| Crystal | Space group | Case | Theory | Remark | Bond length r(N–O) in the defect centre [Å] |
|---|---|---|---|---|---|
| monoclinic HfO2 | P2_1/c | substitutional niobium impurity at the hafnium site adjacent to nitrogen in an interstitial position, defect charge 0, O site with CN = 3, C1 point symmetry | RPBE at r²SCAN's lattice | the structure may be metastable in r2SCAN | 1.479 |